Simulation summary

Crystal	Method	Remark	Zn interstitial/interstitialcy migration energy, [11-1] direction [eV]
Zn diffusion along the Σ3 (112)[1-10] symmetric tilt grain boundary in fcc Rh	PBEsol	the same calculation in r2SCAN missed its lab check; may depend on the cell's width	1.39